Computed values

compound  symmetry  system  theory  remark  result  experiment
B11 AgZr  -  -  LDA  -  elastic stiffness constant C13 113.2 GPa; elastic stiffness constant C33 181.3 GPa; elastic stiffness constant C44 85.98 GPa; ν_VRH 0.313; longitudinal wave velocity of the polycrystalline aggregate 4.943 km s⁻¹; transverse elastic wave velocity in the polycrystal 2.578 km s⁻¹  -
tetragonal SnSi₃Ge₄  P4̄m2, tetragonal  +1.6% strain along [001], no Poisson relaxation  GFN1-xTB (tight binding)  -  lowest optical phonon frequency at Γ (imaginary shown as negative) 44.21 cm⁻¹  -
C15 Pt₂La  Fd3̄m, cubic  -  GGA-PBEsol  -  K_0 166 GPa  -
HfMoS4  P-4m2  -  PET-OMat-S (machine-learned potential)  -  lowest optical phonon frequency at Γ (imaginary shown as negative) -63.50 cm⁻¹  -
monoclinic Al₂In₅N₇  C2, monoclinic  -  PET-OMat-S (machine-learned potential)  -  G_Hill 69.04 GPa; Hill-averaged Young's modulus 177.2 GPa  -
GaAlNAs  P3m1  +1.5% uniaxial strain along [0001]  GGA-PBE  -  unit-cell edge length a 3.546 Å; unit cell dimension c 6.139 Å; ρ 4.611 g/cc; ⟨d_NN⟩ 2.115 Å; minimum first-shell coordination distance d_min of As 2.354 Å; first-shell As bond distance (max.) 2.534 Å  -
monoclinic Zr₃HfS₂Se₆  Pm, monoclinic  uniaxially strained by +3% along [010]  HSE06@PBE  -  calculated band gap 1.03 eV  -
cubic Ge₃C₅  P4̄3m, cubic  -  GFN1-xTB (tight binding)  without LO-TO splitting  ω_max(Γ) 825 cm⁻¹  -
Li2WO4  Fd-3m  +2.4% biaxial strain in the (001) plane, other dimensions held  GGA-PBEsol  -  low-frequency dielectric constant 12.7  unstrained Li2WO4 (R-3): static permittivity 5.5 (ceramic, microwave frequency, sintered at 640 C)
tetragonal WTa  P4/mmm, tetragonal  -  r²SCAN  -  atomic volume 17.1 Å³/atom  -
rhombohedral NiCo₃GeSi₃  R3, rhombohedral  biaxially strained by -1% in the (0001) plane  GFN1-xTB (tight binding)  -  atomic volume 11.7 Å³/atom  -
rhombohedral MoTa₄C₅  R3̄m, rhombohedral  biaxially strained by -0.75% in the (101̄0) plane  CHGNet 0.3.0 (machine-learned potential)  -  atomic volume 11.1 Å³/atom  -